Calculated properties

With r²SCAN, we obtain for an In atom (bonded to 6 O; 3.57 Å from the defect) at an O vacancy (charge 0; the missing O was bonded to 4 In; nearest metals In at 1.6 Å, In at 2.2 Å, In at 2.2 Å, In at 2.6 Å and In at 3.6 Å) in a-InGaO (In:Ga = 2:1) (remark: not checked against measurements; a learned potential made the glass; with the core hole its sign may differ) an initial-state In 1s binding energy relative to the average for indium in the defect-free film of -0.31 eV and an initial-state ΔBE(In 1s) vs. the same atom without the defect of 0.21 eV.

With r²SCAN, we obtain for an In atom (bonded to 5 O; 3.78 Å from the defect) at an O vacancy (charge +2; the missing O was bonded to 1 In and 3 Zn; nearest metals Zn at 1.8 Å, Zn at 2.0 Å, In at 2.7 Å, Zn at 2.7 Å and In at 3.3 Å) in a-InZnO (In:Zn = 2:1) (remark: not checked against measurements; a learned potential made the glass; without the cell's charged background, about 0.2 eV higher per unit of positive charge; with the core hole its sign may differ) an initial-state In 1s binding energy relative to the average for indium in the defect-free film of 0.32 eV and an initial-state ΔBE(In 1s) vs. the same atom without the defect of 0.22 eV.